Q: What does SevenNet-l3i5 (machine-learned potential) give for BaRuPtO6 [P-31c, no. 163]?
A: The mean atomic volume is 15.5 Å^3/atom.

Q: What does SOGGA11 give for BaRuNi3O8 [R-3m] (remark: doubtful: it includes the strain energy of another functional's geometry)?
A: The formation enthalpy is -0.90 eV per atom.